Computed values

Ag$_{2}$CdGeS$_{4}$ (No. 121), (103) surface, outermost layer Ag, subsurface S, from the bulk band edges / DFT-HSE06 / ionization energy 6.20 eV
barium magnesium tetrafluoride (No. 36) / DFT-r2SCAN / nearest neighbours (Mg–F) 1.94 Å / nearest neighbours (Ba–F) 2.61 Å